compound; symmetry; system; method; mean distance from Si to its 11 nearest neighbours [Å]
Pd4Mn2SiGe; No. 38; 1 + 1 superlattice; PBEsol; 2.655